Simulation summary

* Hf2Ti2NbN5 (space group R-3m), (0001) plane strained biaxially by +2.4%: PET-MAD-S 1.6 (machine-learned potential) volume 11.0 Å³ per atom
* MgCdB4 (space group Pmmm): BLYP density of states within about 0.4 eV of the Fermi level 0.202 states/eV per atom
* Ti3NbC2N2 (space group R3m), -4.5% uniaxial strain along [11-20]: r2SCAN meta-GGA volume 9.9 Å³ per atom
* PbSnZnSe3 (space group I4mm): HSEsol calculated band gap 0.00 eV
* Y3Ni4Si4 (space group Immm): GGA-PBEsol volume 15.5 Å³ per atom
* P2-NaCoO2: HSE06 hybrid DFT calculated smallest direct gap 4.156 eV
* As2S3 (space group P-1), +1.5% uniaxial strain parallel to [010]: HSE06+D3 calculated band gap 2.86 eV; vs experimental value: unstrained As2S3 (amorphous): optical gap = 2.5 eV (10 K)
* Rb3AlF6 (space group I4/mmm): TASK (remark: doubtful) hole mass (harmonic mean over directions) 8.506 m_e
* Fr2PdF6 (space group Fm-3m): GGA-PBEsol electron effective mass 3.51 electron masses
* K4Ta3NbO12 (space group Im-3m), -2% biaxial strain in the (111) plane: HSE06 hybrid DFT volume 12.4 Å³ per atom
* XeF3 (space group P2_1/c): r²SCAN+D3(BJ) electron effective mass 1.76 electron masses
* MoCo4Pt (space group F-43m), (001) plane strained biaxially by +2%: GGA-PBEsol density 12.30 g/cm³, mean distance to the nearest neighbour 2.435 Å, shortest distance from Mo to its first shell of neighbours 2.676 Å, longest distance from Mo to its first shell of neighbours 2.849 Å, strain normal to the (001) plane -1.543 %